Formula; Space group; Case; Functional; Result
Zr3GeO8; I-42m; (101) face, O-terminated, with Zr beneath, from the bulk band edges; DFT-HSE06; conduction band minimum below the vacuum level 1.6 eV
Zr8Y2O19; P-4m2; (001) face, O-terminated, with Zr, O, O and Y beneath, from the bulk band edges; DFT-HSE06; IP 8.5 eV